amorphous InGaZnO4, O atom (bonded to 2 In, 1 Ga and 1 Zn at 1.89 to 2.27 Å), defect-free, quenched sample 7
functional: HSE06 on r2SCAN geometries
remark: such values missed their lab check; a learned potential made the glass
NQCC C_Q for ¹⁷O: -1.71 MHz